DFT results

Q: What does r2SCAN give for Heusler Ni2MnIn?
A: The volume scaling exponent of the magnetic moment is 0.72 and the bulk modulus of elasticity is 139 GPa.

Q: What does r2SCAN give for CrMnB3 (space group Cmcm, orthorhombic)?
A: The volume scaling exponent of the magnetic moment is 1.84 and the bulk modulus of elasticity is 229 GPa.

Task: estimate the r2SCAN result for Ti5NbGa3 (space group P6_3/mcm, hexagonal).
Answer: volume scaling exponent of the magnetic moment 3.65 and bulk modulus of elasticity 131 GPa

Q: What does r2SCAN+rVV10 give for SrMnC (space group P4/nmm, tetragonal)?
A: The volume scaling exponent of the magnetic moment is 0.40 and the bulk modulus of elasticity is 65.6 GPa.

Q: What does r2SCAN give for VCoRuAl (space group F-43m, cubic)?
A: The volume scaling exponent of the magnetic moment is 1.63 and the bulk modulus of elasticity is 218 GPa.

Q: What does r2SCAN give for Ba4ZnSn (space group C2/c, monoclinic)?
A: The volume scaling exponent of the magnetic moment is -0.44 and the bulk modulus of elasticity is 13.8 GPa.

Q: What does r2SCAN give for VW4Ir5 (space group P4/mmm, tetragonal)?
A: The volume scaling exponent of the magnetic moment is 10.3 and the bulk modulus of elasticity is 341 GPa.

Task: estimate the r2SCAN result for Mn3Ir (space group Pmmn).
Answer: volume scaling exponent of the magnetic moment 0.65 and bulk modulus of elasticity 133 GPa

Q: What does r2SCAN give for MnFeCoGe (space group F-43m, cubic)?
A: The volume scaling exponent of the magnetic moment is 1.12 and the bulk modulus of elasticity is 200 GPa.

Q: What does r2SCAN give for Ti6Pd5Pt (space group Immm, orthorhombic)?
A: The volume scaling exponent of the magnetic moment is 0.91 and the bulk modulus of elasticity is 171 GPa.

Task: estimate the r2SCAN result for Cr2Ni3Rh4 (space group C2/m, monoclinic).
Answer: volume scaling exponent of the magnetic moment 2.05 and bulk modulus of elasticity 199 GPa

Q: What does r2SCAN give for MoNi7 (space group P-6m2, hexagonal)?
A: The volume scaling exponent of the magnetic moment is 6.33 and the bulk modulus of elasticity is 234 GPa.

Task: estimate the r2SCAN result for Sr5Pd (space group Pmma).
Answer: volume scaling exponent of the magnetic moment 0.31 and bulk modulus of elasticity 14.7 GPa

Q: What does r2SCAN give for Sr2MnPt3As4 (space group P-4m2, tetragonal)?
A: The volume scaling exponent of the magnetic moment is 0.32 and the bulk modulus of elasticity is 98.6 GPa.

Q: What does r2SCAN give for FeHC5O4 (space group C2/m, monoclinic)?
A: The volume scaling exponent of the magnetic moment is -0.38 and the bulk modulus of elasticity is 44.7 GPa.

Q: What does r2SCAN give for Sr2ZnNbO6 (space group P2_1/c, monoclinic)?
A: The volume scaling exponent of the magnetic moment is 0.36 and the bulk modulus of elasticity is 138 GPa.